First-principles data

When orthorhombic Sb₅Se (space group Imm2, #44) is calculated with r2SCAN+rVV10, the main component Vzz of the EFG tensor at Se is 14.2 ×10²¹ V/m² and the Se quadrupolar asymmetry parameter ηQ is 0.25.
We ran r2SCAN on hexagonal CaRh₆Si₄ (space group P6̄m2, #187) and found that its main component Vzz of the EFG tensor at Ca is -1.50 ×10²¹ V/m², its Ca quadrupolar asymmetry parameter ηQ is 0.00, its size of the Ca NMR quadrupolar coupling CQ is 1.48 MHz and its highest Ca NQR frequency is 0.317 MHz.
We ran r2SCAN on trigonal FrLa(SeO₄)₂ (space group P3̄, #147) and found that its main component Vzz of the EFG tensor at Se is -5.89 ×10²¹ V/m² and its Se quadrupolar asymmetry parameter ηQ is 0.00.
We ran r2SCAN+rVV10 on SrAcAlS4 (space group P21/m) and found that its main component Vzz of the EFG tensor at Sr is -3.03 ×10²¹ V/m², its Sr quadrupolar asymmetry parameter ηQ is 0.29, its size of the Sr NMR quadrupolar coupling CQ is 22.3 MHz, its highest Sr NQR frequency is 3.70 MHz, its main component Vzz of the EFG tensor at Al is -0.75 ×10²¹ V/m² and its Al quadrupolar asymmetry parameter ηQ is 0.46.
We ran r2SCAN+rVV10 on monoclinic Na₂Ag₂CaBr₆ (space group C2/m, #12) and found that its main component Vzz of the EFG tensor at Ca is -0.82 ×10²¹ V/m², its Ca quadrupolar asymmetry parameter ηQ is 0.35, its size of the Ca NMR quadrupolar coupling CQ is 0.805 MHz and its highest Ca NQR frequency is 0.170 MHz.
When tetragonal Ti₄NbPd₃ (space group P4/mmm, #123) is calculated with r2SCAN, the main component Vzz of the EFG tensor at Nb is 7.82 ×10²¹ V/m², the Nb quadrupolar asymmetry parameter ηQ is 0.00, the size of the Nb NMR quadrupolar coupling CQ is 60.5 MHz and the highest Nb NQR frequency is 10.1 MHz.
When Sr2LaBiO6 (space group R-3) is calculated with r2SCAN, the main component Vzz of the EFG tensor at Sr is 7.55 ×10²¹ V/m², the Sr quadrupolar asymmetry parameter ηQ is 0.00, the size of the Sr NMR quadrupolar coupling CQ is 55.7 MHz, the highest Sr NQR frequency is 9.28 MHz, the main component Vzz of the EFG tensor at La is 11.4 ×10²¹ V/m² and the La quadrupolar asymmetry parameter ηQ is 0.00.
When orthorhombic FrCoTiOF₅ (space group Imma, #74) is calculated with r2SCAN+U, the main component Vzz of the EFG tensor at Ti is -11.5 ×10²¹ V/m², the Ti quadrupolar asymmetry parameter ηQ is 0.00, the size of the Ti NMR quadrupolar coupling CQ is 68.6 MHz, the highest Ti NQR frequency is 14.7 MHz, the main component Vzz of the EFG tensor at O is 0.138 ×10²¹ V/m² and the O quadrupolar asymmetry parameter ηQ is 0.38.
We ran r2SCAN+rVV10 on Nb3SI3Br3Cl (space group P3m1) and found that its main component Vzz of the EFG tensor at Br is -12.6 ×10²¹ V/m², its Br quadrupolar asymmetry parameter ηQ is 0.47, its size of the Br NMR quadrupolar coupling CQ is 94.1 MHz, its highest Br NQR frequency is 48.8 MHz, its main component Vzz of the EFG tensor at Cl is -6.97 ×10²¹ V/m² and its Cl quadrupolar asymmetry parameter ηQ is 0.00.
When monoclinic In₂CrF₄ (space group P2/m, #10) is calculated with r2SCAN+U+rVV10, the main component Vzz of the EFG tensor at In is 4.46 ×10²¹ V/m², the In quadrupolar asymmetry parameter ηQ is 0.26, the size of the In NMR quadrupolar coupling CQ is 83.3 MHz, the highest In NQR frequency is 13.8 MHz, the main component Vzz of the EFG tensor at Cr is -10.6 ×10²¹ V/m² and the Cr quadrupolar asymmetry parameter ηQ is 0.39.
When HfZrO4 (space group I41md) is calculated with r2SCAN, the main component Vzz of the EFG tensor at Hf is 15.4 ×10²¹ V/m², the Hf quadrupolar asymmetry parameter ηQ is 0.04, the size of the Hf NMR quadrupolar coupling CQ is 1253 MHz, the highest Hf NQR frequency is 268 MHz, the main component Vzz of the EFG tensor at Zr is 6.01 ×10²¹ V/m² and the Zr quadrupolar asymmetry parameter ηQ is 0.02.
When orthorhombic Mg₂ZrPd (space group Cmcm, #63) is calculated with r2SCAN, the main component Vzz of the EFG tensor at Mg is -1.02 ×10²¹ V/m², the Mg quadrupolar asymmetry parameter ηQ is 0.19, the size of the Mg NMR quadrupolar coupling CQ is 4.89 MHz, the highest Mg NQR frequency is 1.46 MHz, the main component Vzz of the EFG tensor at Zr is 7.57 ×10²¹ V/m² and the Zr quadrupolar asymmetry parameter ηQ is 0.73.